amorphous gallium zinc oxide with an atomic Ga:Zn ratio of 2:1, O atom (bonded to 1 Ga and 3 Zn; 3.48 Å from the defect) at interstitial H (charge -1; as a hydroxyl; nearest metals Ga at 2.4 Å, Zn at 2.6 Å, Zn at 2.7 Å, Zn at 3.1 Å and Ga at 3.2 Å) by LAK on r²SCAN geometries (remark: such values missed their lab check; a learned potential made the glass; metals trap two of the electrons) -> ¹⁷O C_Q -1.38 MHz
an O vacancy near the interface of SiO2 on relaxed Si0.25Ge0.75(001), 1.6 Å into the amorphous SiO2 from interface 2, at a site bonded to 2 Si by HSE06 hybrid DFT (remark: one site in one model) -> total spin magnetisation in charge state +2 0.00 μ_B, shortest Si-Si distance across the vacancy in charge state +2 4.40 Å